Calculated properties

| Compound | Symmetry | Case | Functional | Remark | Result | experimental value |
|---|---|---|---|---|---|---|
| In4NAs2Bi | R3m | fixed In4NAs2Sb cell | r²SCAN | - | average DOS within approximately ±0.2 eV of the Fermi level 0.133 states/eV per atom | - |
| PbSTe | P6_3mc | fixed SnSTe cell | rev-vdW-DF2 | - | average DOS within approximately ±0.2 eV of the Fermi level 0.880 states/eV per atom | - |
| SrPtGe3 | I4mm | uniaxially strained by +1.2% along [001] | GGA-PBEsol | - | average DOS within approximately ±0.2 eV of the Fermi level 0.323 states/eV per atom; energy relative to the unstrained structure 0.757 meV per atom; uniaxial normal stress (compression negative) 0.969 GPa | - |
| MgAg4Sn | F-43m | fixed MgCu4Sn cell | GGA-PBEsol | - | average DOS within approximately ±0.2 eV of the Fermi level 0.127 states/eV per atom | - |
| V3Mo2Ru | P4/mmm | - | GGA-PBEsol | - | average DOS within approximately ±0.2 eV of the Fermi level 0.699 states/eV per atom; VRH shear modulus G 91.08 GPa; E_VRH 244.1 GPa; C11 439.3 GPa; C12 167.7 GPa; C13 158.9 GPa | - |
| HfZrN | Cmmm | - | r²SCAN | - | average DOS within approximately ±0.2 eV of the Fermi level 0.409 states/eV per atom; isotropically averaged Drude plasma energy 4.061 eV; bulk resistivity × MFP, directional mean 15.07 10⁻¹⁶ Ω m² | - |
| Ti2Cr | Cmcm | biaxially strained by -1.5% in the (001) plane, cell otherwise fixed | HSE06 | - | average DOS within approximately ±0.2 eV of the Fermi level 0.834 states/eV per atom; energy relative to the unstrained structure 7.200 meV per atom; average in-plane stress (σxx + σyy)/2 (tensile > 0) -5.278 GPa | - |
| dicobalt silicide (Co2Si) | P6_3/mmc | - | GGA-PBEsol | - | average DOS within approximately ±0.2 eV of the Fermi level 0.879 states/eV per atom | - |
| Sm2ZnGa | P4/mmm | - | LDA | - | average DOS within approximately ±0.2 eV of the Fermi level 5.490 states/eV per atom; Fermi velocity averaged over the Fermi surface 0.593 10⁵ m/s; near-EF spin polarization 89.75 %; largest local magnetic moment (spin contribution) 5.637 μ_B | - |
| NbZrCN | R3m | - | HSE06 | - | average DOS within approximately ±0.2 eV of the Fermi level 0.268 states/eV per atom; Fermi velocity averaged over the Fermi surface 7.916 10⁵ m/s | - |
| Ti3Cu4Ga2 | P-62m | - | optB88-vdW | - | average DOS within approximately ±0.2 eV of the Fermi level 0.638 states/eV per atom | - |
| BaCaZnAu2 | I-4m2 | - | MS2 | - | average DOS within approximately ±0.2 eV of the Fermi level 0.591 states/eV per atom | - |
| Ag3Si2 | R-3m | - | HSE06 | - | average DOS within approximately ±0.2 eV of the Fermi level 0.251 states/eV per atom | - |
| TiPd7 | Fm-3m | - | WC | - | average DOS within approximately ±0.2 eV of the Fermi level 1.122 states/eV per atom | - |
| Zr2InAl | P4/mmm | - | r2SCAN+SOC | - | average DOS within approximately ±0.2 eV of the Fermi level 0.663 states/eV per atom; Fermi velocity averaged over the Fermi surface 4.216 10⁵ m/s | - |
| Sc3Cu4Si2 | P-62m | fixed Sc3Zn4Si2 cell | r²SCAN | - | average DOS within approximately ±0.2 eV of the Fermi level 0.558 states/eV per atom | - |
| TiPtNiZn | I-4m2 | uniaxially strained by -1.5% along [100] | LDA | doubtful: the average over energy may be far from the value at the Fermi level itself, and can even change the other way | average DOS within approximately ±0.2 eV of the Fermi level 0.677 states/eV per atom | - |
| PtIn2 | I4/mcm | fixed RhIn2 cell | GGA-PBEsol | doubtful | average DOS within approximately ±0.2 eV of the Fermi level 0.475 states/eV per atom | - |
| Zr2RuVN4 | P3m1 | fixed Zr2NbVN4 cell | TPSS | - | average DOS within approximately ±0.2 eV of the Fermi level 0.564 states/eV per atom | - |
| Co4Zn | I4/m | pressurized to 4 GPa | LDA | - | average DOS within approximately ±0.2 eV of the Fermi level 1.297 states/eV per atom; near-EF spin polarization -65.82 %; largest local magnetic moment (spin contribution) 1.411 μ_B | - |
| Fe2Si | P-3m1 | - | GGA-PBEsol | - | average DOS within approximately ±0.2 eV of the Fermi level 0.572 states/eV per atom; near-EF spin polarization 54.58 %; largest local magnetic moment (spin contribution) 2.552 μ_B | - |
| Ga3AlP2Sb2 | P3m1 | fixed Ga3AlAs2Sb2 cell | HSE06 | - | average DOS within approximately ±0.2 eV of the Fermi level 0.017 states/eV per atom | - |
| TaZnSi2 | P4/mmm | fixed TaZnAl2 cell | HSE06 | - | average DOS within approximately ±0.2 eV of the Fermi level 0.511 states/eV per atom | - |
| HfTi5C3 | P31m | - | HSE06 | - | average DOS within approximately ±0.2 eV of the Fermi level 0.414 states/eV per atom | - |
| PtAuAl2 | Fm-3m | fixed PtPdAl2 cell | MS2 | - | average DOS within approximately ±0.2 eV of the Fermi level 0.224 states/eV per atom; Fermi velocity averaged over the Fermi surface 11.99 10⁵ m/s | - |
| TaHf3C4 | Pm-3m | - | HSE06 | - | average DOS within approximately ±0.2 eV of the Fermi level 0.136 states/eV per atom | - |
| SrMg2InSn | I4mm | +5.4% [110]/[001] shear strain | optB88-vdW | - | average DOS within approximately ±0.2 eV of the Fermi level 0.273 states/eV per atom; energy relative to the unstrained structure 7.316 meV per atom; shearing stress 1.509 GPa | - |
| manganese aluminum (MnAl) | Pm-3m | biaxially strained by +0.8% in the (110) plane | rSCAN | - | average DOS within approximately ±0.2 eV of the Fermi level 0.465 states/eV per atom; Fermi velocity averaged over the Fermi surface 5.743 10⁵ m/s; near-EF spin polarization -51.84 %; largest local magnetic moment (spin contribution) 3.525 μ_B | unstrained MnAl (τ, P4/mmm): ordered moment 1.94 μB (for Mn) |
| TiTaCu2 | P2/m | - | r²SCAN | - | average DOS within approximately ±0.2 eV of the Fermi level 0.703 states/eV per atom; Fermi velocity averaged over the Fermi surface 4.199 10⁵ m/s | - |
| Sc2SbTe | P4/mmm | - | GGA-PBEsol | - | average DOS within approximately ±0.2 eV of the Fermi level 0.479 states/eV per atom; Fermi velocity averaged over the Fermi surface 5.502 10⁵ m/s; VRH shear modulus G 39.36 GPa; E_VRH 99.91 GPa; isotropically averaged Drude plasma energy 4.155 eV; basal-plane Drude plasma energy ħω_p 4.115 eV | - |
| Ca3Mg3Ga2 | P-62m | - | PBEsol+D3 | - | average DOS within approximately ±0.2 eV of the Fermi level 0.554 states/eV per atom | - |
| KBaTi2O6 | Fm-3m | - | LDA | - | average DOS within approximately ±0.2 eV of the Fermi level 0.531 states/eV per atom; largest local magnetic moment (spin contribution) 0.000 μ_B | - |